Calculated properties

Calculations on RbSF$_5$ in Pnma with r2SCAN yield a c-axis hole mass m$_h$,c of 9.2 mₑ, an effective hole mass parallel to b of 13 mₑ and an effective hole mass parallel to a of 22 mₑ.
With r2SCAN+rVV10 shifted to the HSE06 gap, we obtain for Tl$_2$SeCl$_6$ in Fm$\bar{3}$m a threshold energy for direct absorption of 10 per micrometer of 3.36 eV, a linear absorption coefficient (direct transitions, 589 nm) of 0.00 per μm and an ideal solar cell efficiency η (thickness L = 0.5 μm, direct absorption) of 2.2 %.
With r2SCAN, we obtain for LaTaON2 in Fmmm an electron occupation of the 2p subshell per oxygen atom of 4.8, a mean energy of the filled oxygen 2p states measured from the valence band edge of -4.78 eV, an electron occupation of the 2p subshell per nitrogen atom of 4.1 and a mean energy of the filled nitrogen 2p states measured from the valence band edge of -2.41 eV.
Calculations on NpOF$_3$ in C2/m with r2SCAN+rVV10 yield a formation enthalpy of -3.52 eV atom⁻¹.
With r2SCAN, we obtain for MgAu$_4$Zn$_2$Al in R$\bar{3}$m a gold 5d density of states at the Fermi energy per eV per gold atom of 0.054, a zinc 3d density of states at the Fermi energy per eV per zinc atom of 0.006 and an aluminum 3p density of states at the Fermi energy per eV per aluminum atom of 0.26.
Calculations on La$_4$AgAuN in Cmcm with r2SCAN yield an electron occupation of the 5d subshell per lanthanum atom of 2.0, a centre of gravity of the occupied La 5d states with respect to the Fermi energy of -1.63 eV, an electron occupation of the 4f subshell per lanthanum atom of 0.2, a centre of gravity of the occupied La 4f states with respect to the Fermi energy of -2.01 eV, an electron occupation of the 4d subshell per silver atom of 9.7 and a centre of gravity of the occupied Ag 4d states with respect to the Fermi energy of -5.08 eV.
Calculations on V4Si2C in Pbam with r2SCAN yield a density of states at the Fermi level of 0.57 per eV per atom.
With r2SCAN+rVV10, we obtain for K$_2$Li$_2$ThTe$_4$ in C2/m a formation enthalpy of -1.37 eV atom⁻¹.